Simulation summary

| Crystal | Space group | System | Theory | Remark | Result |
|---|---|---|---|---|---|
| TaSi2 | P6222 | free-standing 0.43 nm thick (10-11) film, 11 atomic layers, both faces Si-terminated and cut 0.67 Å above the next Si layer, 300 K, current along [11-2-3] | r²SCAN | not checked against measurements; magnetic here, unlike the bulk, perhaps spuriously; functionals differ widely on its moments; very sensitive to the Fermi level | ballistic conductance per unit width 1.06 G₀/nm; ballistic conductance per unit area 0.192 ×10¹⁵ S/m²; ballistic conductance per unit area normalised by its bulk value 0.513; fraction of bulk conductivity at the same constant scattering time 0.192; G↑/(G↑ + G↓) in the ballistic limit (↑ = majority spin) 46 % |
| w-AlN | - | sulfur–zirconium defect pair (S_N–Zr_Al), charge 0, spin 1, about C3v symmetry, nucleus: N with 3 Al at 1.83 to 1.87 Å and 1 Zr at 2.12 Å, 2.12 Å from the atom with the most spin, mean of 3 alike | HSE06 | - | local p-channel spin population (PAW-sphere projection) 0.008 electrons |
| Ru(0001) slab with H adatoms in threefold fcc sites at full monolayer coverage | - | surface Ru atom (bonded to 2 H and 9 Ru, and to Si of the adsorbate; level with the adsorbate-free surface's top heavy atom) beside intact adsorbed SiH3, adsorbate coverage of 0.99 per nm² | r2SCAN+rVV10 | a bond of the surface opens | Ru–H bond length 1.89 Å; length of the shortest ruthenium–ruthenium bond 2.59 Å; maximum Ru–Ru bond length 2.71 Å; r(Ru_surf–Si_ads) 2.92 Å |
| gas-phase reaction Al(CH3)2Cl + PH3 → Al(CH3)(PH2)Cl + CH4 | - | - | PW6B95-D3(BJ)//ωB97X-D3(BJ) | the same calculation in ωB97M-V missed its lab check on activation energies | ΔH‡(298 K) relative to separated reactants on the singlet surface 90.0 kJ/mol |
| β-Si3N4(0001) with 6.0 NH2 and 6.0 NH per nm² | - | band of the Si-N stretch of NH2 bonded to Si (mixed with the motion of the slab's own bonds; the lower in wavenumber of 2 such; one mode per cell) at the reacting site after the step N-H* + Hf(NMe2)4 → N-Hf(NMe2)3* + HNMe2, 1.5 nm² cell | PBEsol | not checked against measurements; the product may have lower forms; less sure, as it couples to atoms that were held; rough, from few k-points | infrared band strength per cell, summed over the two in-plane axes 67 km/mol |
| monoclinic ZrO2(010) between TiN(001) electrodes | - | added O atom (bonded to 5 Ti at 2.09 to 2.33 Å; in the electrode's outer plane) at O on N's site (in the electrode's outer plane) in a stack | PBEsol ΔSCF on r2SCAN geometries | atoms' shifts narrowly missed their lab check; one small model of the interface; the stack has a lower, rebuilt form; the stack's own moments are left out; the oxide's binding energies are probably too high | O 1s BE (vs. E_F, calibrated to one measured line) 530.76 eV |
| aqueous [Ir(C5H7O2)(H2O)4]²⁺ | - | octahedral, singlet, ligand bound by 2 carbonyl O; ligand, in any protonation state: acetylacetonate | ωB97M-V/SMD//B3LYP-D4 with no outer waters | - | Wiberg bond order of the Ir–O bond to the ligand's carbonyl group 0.48; lowest Ir–OH2 Wiberg bond index 0.32; maximum Ir–OH₂ Wiberg bond index 0.38 |
| V-doped SiGe (F-43m, 7.3×10²⁰ cm⁻³, 3.12% of Si sites substituted) | - | ordered alloy, periodically repeated neutral dopants, lattice constants fixed at the undoped r2SCAN values, no SOC | TASK on r2SCAN geometries | not checked against measurements | free holes per dopant 1 |